DFT-PBEsol predicts that CuMnSb (I-4m2) (+1% biaxial strain in the (001) plane) has a magnetic moment per atom of 0.00 Bohr magnetons per atom.
PW91 gives Au4Co5Sn3 (P3m1, No. 156) an average DOS within approximately ±0.4 eV of the Fermi level of 1.032 states/eV per atom, an electron spin polarization in an energy window around E_F of -59.84 % and a max. atomic spin moment m_s of 1.637 μ_B.
DFT-PBE gives ScGaAl2N4 (P3m1, No. 156) an effective mass of electrons of 0.94 mₑ.
Stillinger-Weber (force field) gives Cd3HgZn2Te6 (P3m1) (at 3 GPa) a mean atomic volume of 30.1 Å³ per atom.
PW91 gives CuSnO2 (P4mm) (-1% uniaxial strain along [100]) an average DOS within approximately ±0.2 eV of the Fermi level of 0.411 states/eV per atom and a Fermi-surface average of v_F of 3.518 10⁵ m/s.
DFT-PBEsol predicts that Mg2ZnO3 (P-3m1, No. 164) ((0001) biaxial strain, ε = +2%) has an effective mass of electrons of 0.32 mₑ.
DFT-PBEsol gives ordered Sn0.2Si0.8C (I-4, No. 82) (at p = 6 GPa) a lattice parameter along the a axis of 7.015 Å, a lattice parameter c of 4.453 Å, a density of 4.412 g/cc, a mean nearest-neighbour distance of 1.896 Å, a minimum first-shell coordination distance d_min of Si of 1.867 Å and a longest Si bond length in the first coordination shell of 1.900 Å.
SevenNet-l3i5 (machine-learned potential) gives Ti3VO8 (Immm, No. 71) a mean atomic volume of 10.6 Å³ per atom.